| crystal | symmetry | method | result |
|---|---|---|---|
| Mg₂InPN₄ | Pmn2₁ | r²SCANh | ΔHf -0.87 eV/atom |
| SrPbO2 | P21/m | r²SCAN+rVV10 | computed electronic band gap 1.44 eV |